1. Pb₃Y (111) surface in #221, 17.0 Å thick film: DFT-r2SCAN calculated band gap 0.00 eV; vs measured: bulk Pb3Y (L1_2, Pm-3m): band gap = 0 eV (a metal, no gap)
2. rock-salt ScBi in Fm-3m, (001) surface, 5.9 Å film: DFT (LDA) calculated band gap 0.00 eV
3. nisbite (nickel diantimonide), (010)-oriented surface, 15.7 Å thick film: DFT-PBEsol average nearest-neighbor distance 2.492 Å, geometric slab thickness excluding atomic radii 14.36 Å, closest atom–atom distance 2.444 Å
4. PdPtSi₂ (100) surface in #31, 3.5 Å thick film: DFT-PBEsol (remark: doubtful) mean density of states in a window of roughly ±0.4 eV centred on EF 0.556 states/eV per atom
5. hexagonal lanthana (0001) surface, 18.1 Å thick film: DFT-r2SCAN calculated band gap 4.37 eV; vs measured: bulk La2O3 (P-3m1): band gap = 6.0 eV (indirect, approximate)
6. GaCuBaP₂ in #119, cadmium-on-gallium substitution, site fraction 1/5: DFT-PBE lattice parameter a 4.001 Å, c-axis length 13.31 Å, average of the 4 shortest interatomic distances from the doping site 2.629 Å, change in cell volume per atom 1.871 %
7. Ga₃InS₄ in #156: optB88-vdW calculated largest gap near EF 1.220 eV, calculated highest occupied to lowest unoccupied eigenvalue gap 1.220 eV
8. Zn₂Cd₃Se₄Te (010) surface in #8, 8.6 Å thick film: PBE+D3 (remark: doubtful: it includes the strain energy of another functional's geometry) surface energy γ 0.49 J/m²
9. wurtzite aluminum nitride (10-10) surface, 5.4 Å thick film: HSE06@PBE electron affinity χ 2.80 eV; vs measured: AlN (wurtzite, P63mc): electron affinity = 1.9 eV (298 K)
10. FeSi-type ZrSb (001) surface, 11.2 Å thick film: PET-MAD-S 1.6 (machine-learned potential) surface energy γ 1.13 J/m²
11. Ni₂MnScP₂ in #26: DFT-r2SCAN (remark: doubtful: it includes the strain energy of another functional's geometry) E_f -0.94 eV atom⁻¹
12. CsCrS2 in R-3m, Sb substituting for S, 1 in 14: r2SCAN+rVV10 total magnetization of the cell 20 μB, largest atomic spin magnetic moment 2.895 μB